Simulation summary

With HSE, we obtain for the Mg$_{Hf}$ defect in HfO$_2$ (Pca2$_1$) (charge -1, spin 1/2, about C1 symmetry, nucleus: O with 3 Hf at 2.05 to 2.15 Å, 2.76 Å from the atom with the most spin) (remark: this charge is never the stable one; the electron may be partly the host's own) a ¹⁷O principal hyperfine coupling constant (smallest in magnitude) of -1.04 MHz, a ¹⁷O HFC principal value A$_{ii}$ (second largest in magnitude) of -1.14 MHz, a largest-magnitude principal value of the ¹⁷O hyperfine tensor of -14.1 MHz and a core spin-polarisation contribution to A$_{iso}$(¹⁷O) of 3.36 MHz.
Calculations on Nb on Al's site in α-Al2O3 (R-3c) (charge -1, spin 3/2, about C3 symmetry, nucleus: O with 4 Al at 1.85 to 2.00 Å, 3.23 Å from the atom with the most spin, mean of 3 alike) with HSE yield a ¹⁷O principal hyperfine coupling constant (smallest in magnitude) of -0.76 MHz, a ¹⁷O HFC principal value A$_{ii}$ (second largest in magnitude) of -0.84 MHz, a largest-magnitude principal value of the ¹⁷O hyperfine tensor of -2.24 MHz and a core spin-polarisation contribution to A$_{iso}$(¹⁷O) of 0.17 MHz.